Simulation summary

Formula	Symmetry	Case	Functional	Result
rhombohedral CsPbF3	-	conduction electrons	HSE06+SOC	peak τ-scaled power factor σS²/τ at 300 K 3.3 ×10¹⁰ W/(m K² s); peak τ-scaled power factor σS²/τ at 600 K 8.1 ×10¹⁰ W/(m K² s); peak τ-scaled power factor σS²/τ at 900 K 14 ×10¹⁰ W/(m K² s)
Yb2IrIn8	P4/mmm	-	DFT (r2SCAN)	maximum phonon frequency 183 cm-1; centroid of the phonon DOS 100 cm-1; Debye characteristic temperature from the first moment of the phonon spectrum 193 K; maximum phonon gap 0 cm-1; zero-point energy 18.7 meV per atom; mass-specific isochoric heat capacity at 298 K 0.184 J/(g K)
LiYGa4	P-6m2	holes	HSE06+SOC	Seebeck coefficient (1e+18 cm⁻³ doping, 300 K) -14 μV/K; Seebeck coefficient (1e+19 cm⁻³ doping, 300 K) -14 μV/K; Seebeck coefficient (1e+20 cm⁻³ doping, 300 K) -12 μV/K; Seebeck coefficient (1e+21 cm⁻³ doping, 300 K) 15 μV/K
ordered SnTe0.25Se0.5S0.25	P2/m	holes	HSE06+SOC	Seebeck coefficient (1e+18 cm⁻³ doping, 300 K) -43 μV/K; Seebeck coefficient (1e+19 cm⁻³ doping, 300 K) -33 μV/K; Seebeck coefficient (1e+20 cm⁻³ doping, 300 K) 43 μV/K; Seebeck coefficient (1e+21 cm⁻³ doping, 300 K) 41 μV/K
Cu2InGaSe4	I-4	-	DFT (r2SCAN)	minimum copper–selenium bond distance d_min 2.41 Å; minimum gallium–selenium bond distance d_min 2.44 Å; minimum indium–selenium bond distance d_min 2.61 Å
La3YFe4O12	Pm	-	r2SCAN+U	centroid of the La-projected phonon DOS 132 cm-1; centroid of the Y-projected phonon DOS 161 cm-1; centroid of the Fe-projected phonon DOS 256 cm-1; centroid of the O-projected phonon DOS 388 cm-1
Ba2SrS3	P-3m1	at 300 K	r2SCAN+rVV10	κph ∥ a 4.9 W/(m K); κL along b 4.9 W/(m K); κph ∥ c 5.3 W/(m K)
ZnTa2O6	Pbcn	holes	r2SCAN+SOC	Seebeck coefficient (1e+18 cm⁻³ doping, 300 K) 651 μV/K; Seebeck coefficient (1e+19 cm⁻³ doping, 300 K) 453 μV/K; Seebeck coefficient (1e+20 cm⁻³ doping, 300 K) 260 μV/K; Seebeck coefficient (1e+21 cm⁻³ doping, 300 K) 107 μV/K